1. CdBa₂B₂O₆, thin (100)-oriented layer, thickness ~8 Å, Sr replacing the outermost Ba atoms: DFT (r2SCAN) VBM depth below vacuum 4.89 eV